{"compound": "pyrite-type tin dioxide", "space_group": "Pa-3", "method": "GW (G₀W₀@r2SCAN)", "computed lowest direct bandgap [eV]": 2.91, "quasi-particle pole strength at the valence band top": 0.76, "renormalisation factor Z at the conduction-band minimum": 0.83, "computed Eg^SOC [eV]": 2.81, "computed minimum vertical band gap in the presence of SOC [eV]": 2.91, "experiment": "SnO2 (P42/mnm): band gap 3.5 eV (approximate); SnO2 (tetragonal, P42/mnm): band gap 3.6 eV"}
{"compound": "ZnPt(CN)6", "space_group": "Fm-3m", "method": "hybrid DFT (HSE06)", "computed band-gap energy [eV]": 7.06}